{"formula": "a-InGaZnO4 (low density, 4.75 g/cc)", "case": "In atom (neighbours O at 2.12, 2.15, 2.17, 2.20 and 2.23 Å; nearest metal Zn at 3.17 Å; 4.34 Å from the defect) at interstitial H (charge 0; as H on metal; nearest metals Zn at 1.7 Å, Ga at 2.0 Å, Zn at 3.3 Å, Zn at 3.7 Å and In at 3.7 Å)", "xc": "r2SCAN", "remark": "a learned potential made the glass; the structure isn't a minimum in HSE06; this form is never the stable one in HSE06", "net s spin on the atom (in its PAW sphere) [electrons]": -0.002, "net p spin on the atom (in its PAW sphere) [electrons]": -0.001, "net d spin on the atom (in its PAW sphere) [electrons]": 0.000}
{"formula": "a-In-Ga-O (cation ratio In:Ga = 1:5)", "case": "Ga atom (neighbours O at 1.84, 1.86 and 1.90 Å; nearest metal Ga at 2.91 Å; 1.82 Å from the defect) with the most spin in its sphere at an O vacancy (charge +1; the missing O was bonded to 3 Ga; nearest metals Ga at 1.8 Å, Ga at 1.8 Å, Ga at 2.0 Å, Ga at 3.3 Å and Ga at 3.5 Å)", "xc": "LAK on r2SCAN geometries", "remark": "a learned potential made the glass; this form is never the stable one in HSE06", "net s spin on the atom (in its PAW sphere) [electrons]": 0.115, "net p spin on the atom (in its PAW sphere) [electrons]": 0.110, "net d spin on the atom (in its PAW sphere) [electrons]": 0.005}
{"formula": "a-Ga-Zn-O (cation ratio Ga:Zn = 1:1)", "case": "Zn atom (neighbours O at 1.84, 1.89 and 2.13 Å; nearest metal Ga at 2.72 Å; 2.14 Å from the defect) at an O vacancy holding one H (charge 0; as H on metal; the missing O was bonded to 2 Ga and 2 Zn; nearest metals Ga at 1.6 Å, Ga at 1.7 Å, Zn at 2.1 Å, Zn at 2.4 Å and Zn at 2.9 Å)", "xc": "LAK on r2SCAN geometries", "remark": "a learned potential made the glass; this form is never the stable one in HSE06", "net s spin on the atom (in its PAW sphere) [electrons]": 0.023, "net p spin on the atom (in its PAW sphere) [electrons]": 0.038, "net d spin on the atom (in its PAW sphere) [electrons]": 0.013}
{"formula": "amorphous Ga2O3", "case": "O atom (neighbours Ga at 1.83 Å (which has 3 O), Ga at 1.88 Å (5 O), Ga at 1.98 Å (5 O); 2.91 Å from the defect) at an O vacancy (charge +1; the missing O was bonded to 3 Ga; nearest metals Ga at 1.9 Å, Ga at 2.2 Å, Ga at 2.6 Å, Ga at 2.7 Å and Ga at 2.9 Å)", "xc": "HSE06 on r2SCAN geometries", "remark": "a learned potential made the glass; this form is never the stable one in HSE06", "net s spin on the atom (in its PAW sphere) [electrons]": 0.005, "net p spin on the atom (in its PAW sphere) [electrons]": 0.061}
{"formula": "a-InGaZnO (In:Ga:Zn = 2:1:2)", "case": "Zn atom (neighbours O at 1.85, 1.91 and 2.10 Å; nearest metal Zn at 2.73 Å; 1.89 Å from the defect) at an O vacancy (charge +1; the missing O was bonded to 1 In and 3 Zn; nearest metals Zn at 1.6 Å, Zn at 1.9 Å, In at 2.5 Å, Zn at 3.2 Å and Zn at 3.5 Å)", "xc": "LAK on r2SCAN geometries", "remark": "a learned potential made the glass; this form is never the stable one in HSE06", "net s spin on the atom (in its PAW sphere) [electrons]": 0.033, "net p spin on the atom (in its PAW sphere) [electrons]": 0.041, "net d spin on the atom (in its PAW sphere) [electrons]": 0.015}
{"formula": "a-InGaZnO (In:Ga:Zn = 1:2:1)", "case": "Ga atom (neighbours O at 1.82, 1.88 and 1.92 Å; nearest metal Zn at 3.17 Å; 1.9 Å from the defect) with the most spin in its sphere at an O vacancy (charge +1; the missing O was bonded to 1 In, 1 Ga and 1 Zn; nearest metals Ga at 1.9 Å, Zn at 2.3 Å, In at 2.5 Å, Ga at 3.2 Å and Zn at 3.2 Å)", "xc": "r2SCAN", "remark": "a learned potential made the glass; this form is never the stable one in HSE06", "net s spin on the atom (in its PAW sphere) [electrons]": 0.105, "net p spin on the atom (in its PAW sphere) [electrons]": 0.085, "net d spin on the atom (in its PAW sphere) [electrons]": 0.008}
{"formula": "amorphous In-Ga-Zn oxide (In:Ga:Zn = 1:1:2)", "case": "In atom (neighbours O at 2.05, 2.07, 2.07 and 2.11 Å; nearest metal Zn at 2.94 Å; 3.15 Å from the defect) at interstitial H (charge 0; as H on metal; nearest metals Zn at 1.8 Å, Ga at 2.7 Å, Zn at 2.9 Å, In at 2.9 Å and In at 3.2 Å)", "xc": "HSE06 on r2SCAN geometries", "remark": "a learned potential made the glass; the structure isn't a minimum in HSE06; this form is never the stable one in HSE06", "net s spin on the atom (in its PAW sphere) [electrons]": -0.001, "net p spin on the atom (in its PAW sphere) [electrons]": -0.001, "net d spin on the atom (in its PAW sphere) [electrons]": 0.000}
{"formula": "a-InGaZnO (In:Ga:Zn = 5:1:6)", "case": "In atom (neighbours O at 2.05, 2.13, 2.18, 2.20 and 2.27 Å; H at 2.09 Å; nearest metal Zn at 3.02 Å; 2.09 Å from the defect) at interstitial H (charge 0; as H on metal; nearest metals Zn at 1.8 Å, Zn at 1.9 Å, In at 2.1 Å, Zn at 2.1 Å and In at 3.2 Å)", "xc": "LAK on r2SCAN geometries", "remark": "a learned potential made the glass; the structure isn't a minimum in HSE06; this form is never the stable one in HSE06", "net s spin on the atom (in its PAW sphere) [electrons]": -0.003, "net p spin on the atom (in its PAW sphere) [electrons]": -0.002, "net d spin on the atom (in its PAW sphere) [electrons]": 0.010}
{"formula": "a-InGaZnO (In:Ga:Zn = 1:1:4)", "case": "Zn atom (neighbours O at 1.88, 1.98, 2.00 and 2.01 Å; nearest metal Ga at 2.92 Å; 2.54 Å from the defect) at an O vacancy holding two H (charge +1; as two H on metals; the missing O was bonded to 1 In and 3 Zn; nearest metals Zn at 1.8 Å, Zn at 1.9 Å, Zn at 2.1 Å, In at 2.6 Å and Ga at 3.2 Å)", "xc": "HSE06 on r2SCAN geometries", "remark": "a learned potential made the glass; this form is never the stable one in HSE06", "net s spin on the atom (in its PAW sphere) [electrons]": -0.002, "net p spin on the atom (in its PAW sphere) [electrons]": -0.002, "net d spin on the atom (in its PAW sphere) [electrons]": 0.000}
{"formula": "a-InGaZnO (In:Ga:Zn = 1:3:2)", "case": "In atom (neighbours O at 1.98, 2.07, 2.11 and 2.11 Å; nearest metal Zn at 3.07 Å; 2.64 Å from the defect) at an O vacancy (charge +1; the missing O was bonded to 1 In, 1 Ga and 2 Zn; nearest metals Ga at 1.6 Å, Zn at 1.8 Å, In at 2.6 Å, Zn at 2.8 Å and Ga at 3.4 Å)", "xc": "r2SCAN", "remark": "a learned potential made the glass; this form is never the stable one in HSE06", "net s spin on the atom (in its PAW sphere) [electrons]": -0.001, "net p spin on the atom (in its PAW sphere) [electrons]": -0.002, "net d spin on the atom (in its PAW sphere) [electrons]": 0.001}
{"formula": "a-Ga-Zn-O (cation ratio Ga:Zn = 5:1)", "case": "O atom (neighbours Ga at 1.84 Å (which has 5 O), Ga at 1.85 Å (3 O), Zn at 2.04 Å (5 O); 3.24 Å from the defect) at an O vacancy (charge +1; the missing O was bonded to 3 Ga; nearest metals Ga at 1.6 Å, Ga at 2.7 Å, Ga at 2.8 Å, Ga at 3.1 Å and Ga at 3.4 Å)", "xc": "HSE06 on r2SCAN geometries", "remark": "a learned potential made the glass; this form is never the stable one in HSE06", "net s spin on the atom (in its PAW sphere) [electrons]": 0.007, "net p spin on the atom (in its PAW sphere) [electrons]": 0.060}
{"formula": "a-In-Ga-O (cation ratio In:Ga = 1:1)", "case": "In atom (neighbours O at 2.10, 2.12, 2.18, 2.24, 2.26 and 2.44 Å; nearest metal Ga at 3.06 Å; 4.8 Å from the defect) at an O vacancy holding one H (charge 0; as H on metal; the missing O was bonded to 1 In and 2 Ga; nearest metals In at 1.6 Å, Ga at 2.0 Å, Ga at 2.7 Å, Ga at 3.5 Å and In at 3.7 Å)", "xc": "HSE06 on r2SCAN geometries", "remark": "a learned potential made the glass; this form is never the stable one in HSE06", "net s spin on the atom (in its PAW sphere) [electrons]": 0.002, "net p spin on the atom (in its PAW sphere) [electrons]": 0.001, "net d spin on the atom (in its PAW sphere) [electrons]": 0.001}
{"formula": "a-InGaZnO (In:Ga:Zn = 1:3:6)", "case": "H atom (neighbours Zn at 1.81 Å (which has 4 O); nearest O at 2.33 and 2.39 Å) with the most spin in its sphere at interstitial H (charge 0; as H on metal; nearest metals Zn at 1.8 Å, Zn at 2.4 Å, Ga at 2.7 Å, Ga at 2.8 Å and In at 3.3 Å)", "xc": "LAK on r2SCAN geometries", "remark": "a learned potential made the glass; the structure isn't a minimum in HSE06; this form is never the stable one in HSE06", "net s spin on the atom (in its PAW sphere) [electrons]": 0.271}